DFT results

5-coordinated surface site of GaF3 (01-12), reaction Ga* + 3 F* + 3 C2H6(g) → Ga vacancy + Ga(C2H5)3(g) + 3 HF(g) at a top Ga atom (originally bonded to 5 F), 2.01 nm^2 surface supercell | HSE06-D3(BJ)//r2SCAN+rVV10 (remark: r2SCAN+rVV10 missed its lab check on which materials etch) | overall reaction energy per atom removed 7.12 eV
HfF4 surface with (-111) orientation, reaction Hf* + 4 F* + 3 HCl(g) → Hf vacancy + HfFCl3(g) + 3 HF(g) at a top Hf atom (originally bonded to 6 F), 1.78 nm^2 surface supercell | HSE06-D3(BJ)//r2SCAN+rVV10 (remark: r2SCAN+rVV10 missed its lab check on which materials etch) | overall reaction energy per atom removed 3.17 eV
SnF4 surface with (001) orientation, reaction Sn* + 4 F* + 2 CF3COOH(g) → Sn vacancy + SnF2(CF3COO)2(g) + 2 HF(g) at a top Sn atom (originally bonded to 6 F), 1.65 nm^2 surface supercell | r2SCAN+rVV10 (remark: this method missed its lab check on which materials etch) | overall reaction energy per atom removed 4.22 eV
β-ZrF4(100) plus one ZrF4 formula unit, reaction Zr* + 4 F* + 2 CF3COOH(g) → ZrF2(CF3COO)2(g) + 2 HF(g) at the added Zr atom (originally bonded to 6 F), 1.54 nm^2 surface supercell | rev-vdW-DF2//r2SCAN+rVV10 (remark: r2SCAN+rVV10 missed its lab check on which materials etch) | overall reaction energy per atom removed 1.90 eV
clean α-Al2O3(0001), reaction Al* + 3 CH3SH(g) → Al vacancy holding 3 H + Al(SCH3)3(g) at a top Al atom (originally bonded to 3 O), 1.37 nm^2 surface supercell | rev-vdW-DF2//r2SCAN+rVV10 (remark: r2SCAN+rVV10 missed its lab check on which materials etch) | overall reaction energy per atom removed 0.30 eV